* Hf2CN (P4/mmm, #123): PET-OMAD-S (machine-learned potential) c44 138.9 GPa, ν_VRH 0.218, longitudinal sound speed in the polycrystalline material 5.929 km/s, transverse sound velocity v_t of the polycrystalline aggregate 3.559 km/s, Debye temperature derived from elastic moduli 515.0 K
* thallium antimony telluride (R-3m, #166): DFT-PBEsol c44 34.67 GPa, ν_VRH 0.249, longitudinal sound speed in the polycrystalline material 2.978 km/s, transverse sound velocity v_t of the polycrystalline aggregate 1.722 km/s, Debye temperature derived from elastic moduli 178.6 K
* body-centered cubic vanadium, at 3 gigapascals: DFT-PBEsol c44 22.59 GPa, ν_VRH 0.416, longitudinal sound speed in the polycrystalline material 6.258 km/s, transverse sound velocity v_t of the polycrystalline aggregate 2.379 km/s, Debye temperature derived from elastic moduli 343.7 K [measured: V (Im-3m) at ambient pressure: Poisson's ratio = 0.36 (293 K), longitudinal speed of sound = 6023 m/s (293 K), transverse speed of sound = 2.78 km/s (polycrystal, 293 K), Debye temperature = 380 K (low-temperature value); V (bcc, Im-3m) at ambient pressure: C44 = 43 GPa (single crystal, 300 K, adiabatic)]
* rocksalt strontium selenide (Fm-3m, #225): DFT (LDA) c44 22.13 GPa, ν_VRH 0.240, longitudinal sound speed in the polycrystalline material 4.375 km/s, transverse sound velocity v_t of the polycrystalline aggregate 2.558 km/s, Debye temperature derived from elastic moduli 275.9 K
* WMoGe (tungsten molybdenum germanide) (R3m, #160): PET-OMat-S (machine-learned potential) c44 55.54 GPa, ν_VRH 0.326, longitudinal sound speed in the polycrystalline material 4.493 km/s, transverse sound velocity v_t of the polycrystalline aggregate 2.281 km/s, Debye temperature derived from elastic moduli 302.0 K
* NbMoN (niobium molybdenum nitride) (P3m1, #156): PET-OMat-S (machine-learned potential) c44 52.26 GPa, ν_VRH 0.341, longitudinal sound speed in the polycrystalline material 6.245 km/s, transverse sound velocity v_t of the polycrystalline aggregate 3.071 km/s, Debye temperature derived from elastic moduli 433.8 K
* TiTa2NbC4 (I-4m2): PET-OMAD-S (machine-learned potential) c44 118.8 GPa, ν_VRH 0.262, longitudinal sound speed in the polycrystalline material 6.798 km/s, transverse sound velocity v_t of the polycrystalline aggregate 3.860 km/s, Debye temperature derived from elastic moduli 579.6 K
* WTiC (tungsten titanium carbide) (R3m, #160): SevenNet-l3i5 (machine-learned potential) (remark: doubtful: the cell is unstable against strain in DFT) c44 53.38 GPa, ν_VRH 0.359, longitudinal sound speed in the polycrystalline material 5.343 km/s, transverse sound velocity v_t of the polycrystalline aggregate 2.506 km/s, Debye temperature derived from elastic moduli 360.6 K
* thallium bismuth telluride (R-3m, #166): PET-OMAD-S (machine-learned potential) c44 29.68 GPa, ν_VRH 0.266, longitudinal sound speed in the polycrystalline material 2.580 km/s, transverse sound velocity v_t of the polycrystalline aggregate 1.457 km/s, Debye temperature derived from elastic moduli 149.6 K
* PtCuAl intermetallic (P3m1, #156): SevenNet-0 (machine-learned potential) c44 27.85 GPa, ν_VRH 0.408, longitudinal sound speed in the polycrystalline material 4.178 km/s, transverse sound velocity v_t of the polycrystalline aggregate 1.649 km/s, Debye temperature derived from elastic moduli 229.1 K
* niobium carbide (P6_3/mmc, #194): PET-OMAD-S (machine-learned potential) c44 112.1 GPa, ν_VRH 0.278, longitudinal sound speed in the polycrystalline material 7.785 km/s, transverse sound velocity v_t of the polycrystalline aggregate 4.314 km/s, Debye temperature derived from elastic moduli 644.4 K [measured: NbC (Fm-3m): Debye temperature = 761 K (calorimetric, per gram-atom of alloy, low-temperature heat capacity); NbC (cubic, Fm-3m): Poisson's ratio = 0.22 (293 K)]
* HfSiC2 (P3m1): PET-OMAD-S (machine-learned potential) c44 34.80 GPa, ν_VRH 0.354, longitudinal sound speed in the polycrystalline material 5.698 km/s, transverse sound velocity v_t of the polycrystalline aggregate 2.708 km/s, Debye temperature derived from elastic moduli 385.3 K